Relaxed structures from a DFT study of TiCl4 adsorbed on Si-terminated C54-TiSi2(111) precovered with 3.7 N(CH3)2 per nm²

They can include metastable forms and reference structures, such as a clean host or a free molecule. Learned potentials proposed many of the starting structures, and made any amorphous part.

A slab (C10Cl4H30N5Si48Ti25, net moment 0.4 μB), relaxed in rev-vdW-DF2 with the first 30 atoms held:
122
Lattice="11.8869 0 0 -3.2621 11.4608 0 0 0 27.5" pbc="T T F"
Si 0.07 2.651 6
Si 6.014 2.651 6
Si 2.945 6.471 6
Si 8.889 6.471 6
Si -0.123 10.292 6
Si 5.82 10.292 6
Si 3.042 1.896 6.934
Si 8.986 1.896 6.934
Si -0.026 5.716 6.934
Si 5.917 5.716 6.934
Si 2.849 9.536 6.934
Si 8.792 9.536 6.934
Ti 5.072 0.384 7.256
Ti 11.016 0.384 7.256
Ti 2.004 4.204 7.256
Ti 7.947 4.204 7.256
Ti -1.065 8.024 7.256
Ti 4.879 8.024 7.256
Ti -0.968 3.448 8.19
Ti 4.975 3.448 8.19
Ti 1.907 7.269 8.19
Ti 7.85 7.269 8.19
Ti -1.162 11.089 8.19
Ti 4.782 11.089 8.19
Si 1.062 1.936 8.512
Si 7.005 1.936 8.512
Si 3.937 5.757 8.512
Si 9.88 5.757 8.512
Si 0.868 9.577 8.512
Si 6.812 9.577 8.512
Si 4 1.212 9.449
Si 6.856 5.024 9.445
Si 3.796 8.837 9.445
Si 9.93 1.201 9.452
Si 0.916 5.014 9.452
Si -2.151 8.849 9.454
Si 2.924 3.457 9.741
Si 8.869 3.456 9.72
Si -0.142 7.265 9.703
Si 5.797 7.278 9.741
Si 2.736 11.093 9.71
Si 8.663 11.1 9.736
Si -0.226 10.339 10.533
Si -0.044 2.728 10.583
Si 5.908 2.702 10.586
Si 2.843 6.544 10.567
Si 8.765 6.513 10.575
Si 5.701 10.366 10.565
Ti 1.997 1.173 11.124
Ti 7.94 1.198 11.135
Ti -1.078 5.034 11.147
Ti 4.866 5.002 11.119
Ti 1.8 8.826 11.093
Ti 7.726 8.805 11.107
Ti 4.988 0.414 11.874
Ti 7.823 4.19 11.894
Ti -1.156 8.028 11.87
Ti 10.91 0.387 12.003
Ti 1.919 4.189 12.01
Ti 4.771 8.023 12.002
Si -2.257 10.31 12.149
Si 4.002 2.698 12.191
Si 9.886 2.758 12.231
Si 6.846 6.507 12.202
Si 0.88 6.56 12.184
Si 3.736 10.394 12.206
Si 0.33 2.351 12.939
Si 3.194 6.173 12.921
Si 6.054 10 12.911
Si 0.053 10.226 12.894
Si 9.131 6.3 13.11
Si 6.28 2.484 13.19
N 1.179 3.432 14.111
N 3.941 7.314 14.106
N 6.915 11.044 14.099
H 2.292 8.656 14.213
H 8.602 0.985 14.329
H -0.427 4.81 14.322
H 8.334 9.483 14.429
H 2.652 1.93 14.463
H 5.462 5.894 14.535
H -0.636 7.41 14.614
N 9.353 6.506 14.835
C 9.393 0.518 14.926
H 4.798 0.741 14.881
N 6.332 2.183 14.91
C 0.376 4.366 14.924
C 3.071 8.236 14.862
C 2.182 2.776 14.983
C 4.916 6.707 15.035
C 7.897 10.342 14.958
H 7.959 3.473 15.219
H 8.71 11.032 15.235
H 10.056 1.302 15.327
H 2.97 3.502 15.251
H 1.025 5.175 15.301
H 3.674 9.068 15.265
H 7.51 5.668 15.377
C -1.421 7.27 15.379
H 5.642 7.47 15.363
C 5.478 1.23 15.594
H 2.589 7.71 15.707
H -1.737 8.269 15.727
C 7.221 2.902 15.802
H -0.071 3.841 15.788
C 8.354 6.192 15.839
H 5.672 11.445 15.78
H 1.703 2.403 15.904
H 4.403 6.298 15.925
H 7.407 9.981 15.881
H 6.076 0.438 16.087
H -0.973 6.743 16.243
H 7.979 7.109 16.333
H 4.867 1.72 16.377
H 7.766 2.205 16.466
H 6.666 3.607 16.453
H 8.78 5.544 16.63
Cl -0.514 10.747 16.577
Cl 0.028 1.265 17.907
Ti -1.877 11.008 18.318
Cl 8.809 9.156 18.524
Cl -0.684 11.399 20.126

A slab (C10Cl4H30N5Si48Ti25, net moment 0.4 μB), relaxed in rev-vdW-DF2 with the first 30 atoms held:
122
Lattice="11.8869 0 0 -3.2621 11.4608 0 0 0 27.5" pbc="T T F"
Si 0.07 2.651 6
Si 6.014 2.651 6
Si 2.945 6.471 6
Si 8.889 6.471 6
Si -0.123 10.292 6
Si 5.82 10.292 6
Si 3.042 1.896 6.934
Si 8.986 1.896 6.934
Si -0.026 5.716 6.934
Si 5.917 5.716 6.934
Si 2.849 9.536 6.934
Si 8.792 9.536 6.934
Ti 5.072 0.384 7.256
Ti 11.016 0.384 7.256
Ti 2.004 4.204 7.256
Ti 7.947 4.204 7.256
Ti -1.065 8.024 7.256
Ti 4.879 8.024 7.256
Ti -0.968 3.448 8.19
Ti 4.975 3.448 8.19
Ti 1.907 7.269 8.19
Ti 7.85 7.269 8.19
Ti -1.162 11.089 8.19
Ti 4.782 11.089 8.19
Si 1.062 1.936 8.512
Si 7.005 1.936 8.512
Si 3.937 5.757 8.512
Si 9.88 5.757 8.512
Si 0.868 9.577 8.512
Si 6.812 9.577 8.512
Si 4 1.212 9.449
Si 6.856 5.023 9.445
Si 3.796 8.837 9.445
Si 9.93 1.201 9.452
Si 0.916 5.014 9.452
Si -2.151 8.849 9.454
Si 2.924 3.457 9.742
Si 8.868 3.456 9.72
Si -0.142 7.265 9.703
Si 5.797 7.278 9.741
Si 2.735 11.093 9.71
Si 8.663 11.1 9.736
Si -0.226 10.339 10.533
Si -0.045 2.728 10.583
Si 5.907 2.702 10.587
Si 2.842 6.544 10.566
Si 8.765 6.513 10.575
Si 5.701 10.366 10.565
Ti 1.997 1.173 11.125
Ti 7.94 1.198 11.134
Ti -1.078 5.033 11.147
Ti 4.865 5.002 11.118
Ti 1.8 8.826 11.093
Ti 7.726 8.804 11.107
Ti 4.987 0.414 11.873
Ti 7.822 4.189 11.895
Ti -1.157 8.028 11.87
Ti 10.909 0.387 12.003
Ti 1.919 4.189 12.01
Ti 4.771 8.023 12.001
Si -2.258 10.31 12.149
Si 4.002 2.698 12.193
Si 9.885 2.758 12.231
Si 6.846 6.507 12.201
Si 0.88 6.56 12.185
Si 3.736 10.394 12.205
Si 0.328 2.352 12.939
Si 3.193 6.174 12.921
Si 6.053 10 12.91
Si 0.053 10.225 12.894
Si 9.13 6.301 13.112
Si 6.278 2.484 13.192
N 1.177 3.431 14.113
N 3.943 7.313 14.107
N 6.914 11.045 14.099
H 2.296 8.658 14.214
H 8.599 0.986 14.331
H -0.426 4.811 14.323
H 8.335 9.485 14.429
H 2.646 1.925 14.466
H 5.461 5.889 14.536
H -0.642 7.417 14.617
N 9.351 6.504 14.836
C 9.392 0.518 14.926
H 4.787 0.739 14.876
N 6.327 2.175 14.911
C 0.374 4.365 14.925
C 3.075 8.236 14.863
C 2.179 2.772 14.985
C 4.918 6.704 15.034
C 7.894 10.342 14.959
H 7.958 3.459 15.228
H 8.705 11.033 15.241
H 10.055 1.303 15.327
H 2.969 3.496 15.253
H 1.024 5.172 15.305
H 3.68 9.067 15.266
H 7.514 5.652 15.378
C -1.425 7.269 15.382
H 5.646 7.466 15.361
C 5.473 1.22 15.59
H 2.592 7.711 15.708
H -1.745 8.266 15.736
C 7.219 2.886 15.808
H -0.075 3.84 15.789
C 8.356 6.179 15.841
H 5.672 11.445 15.781
H 1.698 2.402 15.906
H 4.405 6.298 15.926
H 7.402 9.978 15.879
H 6.07 0.421 16.074
H -0.973 6.74 16.243
H 7.976 7.091 16.34
H 4.867 1.706 16.38
H 7.763 2.182 16.465
H 6.666 3.586 16.465
H 8.787 5.529 16.627
Cl -0.522 10.739 16.617
Cl 0.021 1.264 17.93
Ti -1.901 10.995 18.346
Cl 8.768 9.151 18.523
Cl -0.732 11.357 20.175

A slab (C10Cl4H30N5Si48Ti25), relaxed in rev-vdW-DF2 with the first 30 atoms held:
122
Lattice="11.8869 0 0 -3.2621 11.4608 0 0 0 27.5" pbc="T T F"
Si 0.07 2.651 6
Si 6.014 2.651 6
Si 2.945 6.471 6
Si 8.889 6.471 6
Si -0.123 10.292 6
Si 5.82 10.292 6
Si 3.042 1.896 6.934
Si 8.986 1.896 6.934
Si -0.026 5.716 6.934
Si 5.917 5.716 6.934
Si 2.849 9.536 6.934
Si 8.792 9.536 6.934
Ti 5.072 0.384 7.256
Ti 11.016 0.384 7.256
Ti 2.004 4.204 7.256
Ti 7.947 4.204 7.256
Ti -1.065 8.024 7.256
Ti 4.879 8.024 7.256
Ti -0.968 3.448 8.19
Ti 4.975 3.448 8.19
Ti 1.907 7.269 8.19
Ti 7.85 7.269 8.19
Ti -1.162 11.089 8.19
Ti 4.782 11.089 8.19
Si 1.062 1.936 8.512
Si 7.005 1.936 8.512
Si 3.937 5.757 8.512
Si 9.88 5.757 8.512
Si 0.868 9.577 8.512
Si 6.812 9.577 8.512
Si 3.991 1.2 9.444
Si 9.928 1.195 9.44
Si 3.788 8.845 9.444
Si 0.92 5.029 9.463
Si 6.867 5.034 9.462
Si -2.15 8.842 9.457
Si 2.913 3.456 9.739
Si 8.863 3.45 9.729
Si -0.133 7.277 9.722
Si 5.797 7.286 9.708
Si 2.738 11.094 9.734
Si 8.674 11.088 9.7
Si 5.902 2.746 10.529
Si -0.02 2.749 10.587
Si 2.808 6.518 10.595
Si 8.78 6.512 10.555
Si -0.238 10.323 10.569
Si 5.704 10.294 10.63
Ti 2.01 1.17 11.104
Ti 7.929 1.165 11.095
Ti 1.819 8.834 11.134
Ti -1.093 5.035 11.166
Ti 4.838 5.027 11.154
Ti 7.784 8.795 11.171
Ti 10.887 0.332 11.859
Ti 4.999 0.403 11.93
Ti -1.158 8.027 11.903
Ti 4.738 8.037 11.873
Ti 1.881 4.219 12.003
Ti 7.906 4.252 11.982
Si 9.905 2.685 12.145
Si 6.757 6.545 12.136
Si 3.95 2.727 12.18
Si 0.925 6.572 12.235
Si -2.219 10.334 12.211
Si 3.756 10.336 12.275
Si 0.372 2.191 12.904
Si 6.267 2.416 12.854
Si 0.08 10.149 12.974
Si 8.949 6.492 13.102
Si 3.226 6.27 13.164
Si 5.903 10.561 13.302
N 1.029 3.433 14.044
N 7.125 3.401 14.085
H -0.869 4.355 14.099
H 5.512 4.757 14.3
H 8.49 1.796 14.406
H 5.527 7.299 14.399
H 8.098 8.839 14.425
H 2.592 2.077 14.536
C 0.003 4.217 14.753
N 8.873 6.918 14.811
C 8.058 2.648 14.949
C 6.316 4.321 14.905
N 3.634 6.454 14.862
C 2.065 2.93 14.98
H 0.363 5.219 15.019
N 5.874 10.768 15.035
H 7.893 11.378 15.05
H 2.809 3.712 15.194
C 4.83 7.185 15.25
Cl 0.058 8.191 15.155
Cl 4.926 0.844 15.309
H 8.877 3.3 15.286
H 6.951 5.131 15.287
C 8.396 8.21 15.275
H 3.878 10.185 15.342
H 9.637 5.098 15.538
H 4.58 8.186 15.628
H -0.313 3.689 15.672
Ti 0.493 10.39 15.713
C 7.032 11.305 15.731
H 7.523 2.268 15.837
H 5.862 3.78 15.756
H 1.869 5.722 15.757
H 9.177 8.739 15.848
H 1.601 2.597 15.924
C 9.336 6.085 15.904
H 7.515 8.082 15.935
C 4.727 10.596 15.903
C 2.805 6.207 16.032
H 10.091 0.856 16.136
H 5.364 6.646 16.056
H 7.663 0.098 16.338
H -1.691 6.546 16.424
Cl -1.431 11.133 16.509
H 2.56 7.15 16.551
H 7.314 10.658 16.582
H 3.341 5.554 16.749
H 8.533 5.942 16.654
H 4.959 9.921 16.748
Cl 1.809 9.73 17.422

A slab (C10Cl4H30N5Si48Ti25, net moment 0.4 μB), relaxed in rev-vdW-DF2 with the first 30 atoms held:
122
Lattice="11.8869 0 0 -3.2621 11.4608 0 0 0 27.5" pbc="T T F"
Si 0.07 2.651 6
Si 6.014 2.651 6
Si 2.945 6.471 6
Si 8.889 6.471 6
Si -0.123 10.292 6
Si 5.82 10.292 6
Si 3.042 1.896 6.934
Si 8.986 1.896 6.934
Si -0.026 5.716 6.934
Si 5.917 5.716 6.934
Si 2.849 9.536 6.934
Si 8.792 9.536 6.934
Ti 5.072 0.384 7.256
Ti 11.016 0.384 7.256
Ti 2.004 4.204 7.256
Ti 7.947 4.204 7.256
Ti -1.065 8.024 7.256
Ti 4.879 8.024 7.256
Ti -0.968 3.448 8.19
Ti 4.975 3.448 8.19
Ti 1.907 7.269 8.19
Ti 7.85 7.269 8.19
Ti -1.162 11.089 8.19
Ti 4.782 11.089 8.19
Si 1.062 1.936 8.512
Si 7.005 1.936 8.512
Si 3.937 5.757 8.512
Si 9.88 5.757 8.512
Si 0.868 9.577 8.512
Si 6.812 9.577 8.512
Si 3.999 1.212 9.45
Si 6.857 5.024 9.443
Si 3.797 8.838 9.445
Si 9.93 1.2 9.452
Si 0.916 5.015 9.453
Si -2.15 8.849 9.455
Si 2.923 3.457 9.742
Si 8.868 3.455 9.719
Si -0.142 7.264 9.704
Si 5.797 7.278 9.738
Si 2.736 11.094 9.71
Si 8.663 11.099 9.738
Si -0.227 10.341 10.534
Si -0.047 2.727 10.579
Si 5.907 2.7 10.586
Si 2.844 6.547 10.568
Si 8.766 6.512 10.574
Si 5.702 10.366 10.569
Ti 1.995 1.174 11.127
Ti 7.94 1.198 11.132
Ti -1.078 5.032 11.149
Ti 4.867 4.999 11.113
Ti 1.8 8.828 11.09
Ti 7.727 8.804 11.111
Ti 4.988 0.413 11.874
Ti 7.82 4.192 11.892
Ti -1.156 8.026 11.873
Ti 10.91 0.387 12.007
Ti 1.92 4.187 12.012
Ti 4.771 8.025 11.997
Si 3.999 2.696 12.194
Si 9.878 2.758 12.232
Si 6.84 6.505 12.198
Si 0.882 6.559 12.184
Si -2.257 10.311 12.152
Si 3.744 10.398 12.204
Si 0.316 2.366 12.935
Si 3.205 6.157 12.916
Si 6.065 9.996 12.919
Si 0.057 10.219 12.894
Si 9.121 6.308 13.112
Si 6.275 2.493 13.189
N 1.165 3.431 14.123
N 3.941 7.329 14.074
H 2.272 8.652 14.137
N 6.916 11.045 14.118
H 8.582 0.97 14.334
H -0.415 4.84 14.317
H 2.628 1.92 14.475
H 8.376 9.528 14.456
H 5.463 5.927 14.559
H -0.687 7.46 14.636
N 9.323 6.506 14.84
C 3.046 8.249 14.802
C 9.373 0.509 14.938
H 4.794 0.725 14.854
N 6.315 2.182 14.907
C 0.37 4.377 14.929
C 2.146 2.754 15.002
C 4.905 6.746 15.032
C 7.896 10.359 14.991
H 7.949 3.459 15.24
H 3.631 9.09 15.21
H 10.023 1.306 15.339
H 2.926 3.472 15.31
H 1.027 5.169 15.327
H 8.679 11.07 15.307
H 7.488 5.64 15.37
C -1.469 7.285 15.395
H 5.619 7.523 15.354
C 5.473 1.208 15.574
H 2.558 7.719 15.639
C 7.203 2.886 15.812
H -0.104 3.857 15.783
C 8.324 6.174 15.836
H -1.811 8.273 15.757
H 5.648 11.433 15.787
H 1.646 2.363 15.907
H 4.377 6.359 15.924
H 7.393 9.961 15.892
H 6.08 0.413 16.048
H -1.004 6.76 16.25
H 7.93 7.085 16.329
H 4.861 1.677 16.37
H 7.738 2.176 16.471
H 6.648 3.585 16.468
H 8.753 5.53 16.628
Cl 0.367 9.991 16.72
Cl 1.505 6.868 18.137
Cl 3.676 9.792 18.14
Ti 1.58 9.083 18.349
Cl 0.762 9.687 20.299

A slab (C10Cl4H30N5Si48Ti25), relaxed in rev-vdW-DF2 with the first 30 atoms held:
122
Lattice="11.8869 0 0 -3.2621 11.4608 0 0 0 27.5" pbc="T T F"
Si 0.07 2.651 6
Si 6.014 2.651 6
Si 2.945 6.471 6
Si 8.889 6.471 6
Si -0.123 10.292 6
Si 5.82 10.292 6
Si 3.042 1.896 6.934
Si 8.986 1.896 6.934
Si -0.026 5.716 6.934
Si 5.917 5.716 6.934
Si 2.849 9.536 6.934
Si 8.792 9.536 6.934
Ti 5.072 0.384 7.256
Ti 11.016 0.384 7.256
Ti 2.004 4.204 7.256
Ti 7.947 4.204 7.256
Ti -1.065 8.024 7.256
Ti 4.879 8.024 7.256
Ti -0.968 3.448 8.19
Ti 4.975 3.448 8.19
Ti 1.907 7.269 8.19
Ti 7.85 7.269 8.19
Ti -1.162 11.089 8.19
Ti 4.782 11.089 8.19
Si 1.062 1.936 8.512
Si 7.005 1.936 8.512
Si 3.937 5.757 8.512
Si 9.88 5.757 8.512
Si 0.868 9.577 8.512
Si 6.812 9.577 8.512
Si 3.989 1.227 9.444
Si 9.935 1.224 9.442
Si 0.893 5.021 9.45
Si 6.881 5.032 9.447
Si -2.144 8.852 9.446
Si 3.792 8.853 9.449
Si 2.905 3.459 9.731
Si -0.152 7.272 9.724
Si 5.806 7.264 9.685
Si 2.737 11.118 9.74
Si 8.666 11.097 9.716
Si 8.88 3.476 9.757
Si 2.77 6.489 10.539
Si -0.239 10.355 10.521
Si -0.05 2.725 10.598
Si 5.994 2.779 10.614
Si 8.776 6.508 10.603
Si 5.712 10.35 10.562
Ti 2.004 1.204 11.142
Ti 7.965 1.202 11.146
Ti 4.851 5.025 11.064
Ti 1.814 8.814 11.134
Ti 7.751 8.816 11.113
Ti -1.076 5.024 11.162
Ti 4.824 8.072 11.823
Ti 10.816 0.343 11.895
Ti -1.212 8.038 11.882
Ti 5.022 0.33 12.023
Ti 7.856 4.263 12.007
Si 4.084 2.718 12.113
Ti 1.913 4.143 12.063
Si 6.792 6.56 12.165
Si 3.833 10.323 12.153
Si -2.29 10.36 12.186
Si 9.979 2.743 12.263
Si 0.782 6.528 12.334
Si 3.176 6.486 12.854
Si 0.038 10.149 12.858
Si 0.331 2.194 13.106
Si 6.336 2.182 13.135
Si 6.16 9.963 13.143
Si 9.007 6.502 13.226
N 6.909 3.65 14.027
H 4.959 4.493 14.01
N 5.811 0.918 14.316
H 7.761 0.104 14.51
Cl 2.321 4.03 14.542
H -1.106 8.222 14.46
H 1.972 0.404 14.634
C 5.857 4.492 14.642
H 3.929 1.822 14.703
H 8.525 2.431 14.689
H 6.182 5.537 14.736
H 4.731 8.134 14.726
N 0.263 1.624 14.777
N 9.067 7.051 14.889
N 6.202 9.638 14.852
C 7.944 3.299 15.033
C 6.817 0.152 15.068
Ti 1.832 6.365 15.121
H -2.512 9.151 15.053
C 4.69 1.222 15.218
H 8.647 4.132 15.177
C -1.963 8.195 15.157
H 10.619 2.985 15.259
Cl 1.565 8.609 15.329
H 3.2 10.59 15.258
H 7.535 11.194 15.253
C 1.342 0.88 15.4
C 5.346 8.65 15.48
H 4.228 0.281 15.561
H 5.579 4.108 15.638
C -0.55 2.324 15.76
C 6.911 10.473 15.798
Cl -0.135 5.676 15.946
H 7.603 5.885 15.882
H 7.012 0.638 16.042
H 1.972 1.542 16.022
H 7.476 3.055 16.003
H 5.932 7.884 16.015
H 0.941 0.086 16.057
H 5.036 1.78 16.11
C 8.385 6.615 16.095
H -1.527 8.131 16.168
H 4.658 9.113 16.212
H 10.788 1.611 16.401
H 0.082 2.955 16.41
H 6.204 11.03 16.446
H 7.556 9.871 16.465
H 7.914 7.473 16.604
Cl 3.455 6.178 16.678
H 9.104 6.163 16.805
